Computed values

Within HSE03, tetragonal La$_2$TaNb$_3$Ru$_6$ in I4mm is found to have a calculated band gap of 0.00 eV.